[mBEEF] Ba3Lu4O9 in R32 (remark: doubtful: it includes the strain energy of another functional's geometry): energy of formation = -3.47 eV/atom
[DFT-PBEsol] trigonal ReFePd in P3m1 (remark: not the ground state; doubtful): energy of formation = 0.12 eV/atom
[DFT-PBEsol] Cu2In3 in P-3m1: energy of formation = 0.04 eV/atom
[SevenNet-0 (machine-learned potential)] tetragonal In2CO in I-42d: energy of formation = -0.15 eV/atom
[MS-PBEl] monoclinic Li5AlO4 in P2/m: energy of formation = -2.10 eV/atom
[vdW-DF2] Mg2HgZnTeS3 in Cm: energy of formation = -0.98 eV/atom
[r²SCAN-L] tetragonal LaZnGe2Si in I4mm (remark: doubtful: it includes the strain energy of another functional's geometry): energy of formation = -0.34 eV/atom
[PET-MAD-S 1.6 (machine-learned potential)] rhombohedral TlBiTe2 in R3m: energy of formation = -0.37 eV/atom
[r²SCAN+D3(BJ)-ATM] cubic Ba2GaTaO6 in Fm-3m: energy of formation = -3.06 eV/atom
[WC] MnHfCl6 in R-3 (remark: doubtful: it includes the strain energy of another functional's geometry): energy of formation = -1.67 eV/atom
[r²SCAN+D3(BJ)] rhombohedral MgCdZn3Se5 in R3m (remark: doubtful: it includes the strain energy of another functional's geometry): energy of formation = -0.92 eV/atom
[DFT-HSE06] rhombohedral KCoTe2 in R3m: energy of formation = -0.51 eV/atom